In4PAsSb2 (P3m1) was studied in GGA-PBE, where its formation energy per atom equals -0.14 eV per atom.